DFT results

With r2SCAN, we obtain for ScHfCo4 [F-43m] a ΔHf of -0.18 eV/atom. With r2SCAN, we obtain for hexagonal YSH [P6₃/mmc, no. 194] (under biaxial strain of +2% in the (112̄0) plane) a mean atomic volume of 15.7 A^3/atom.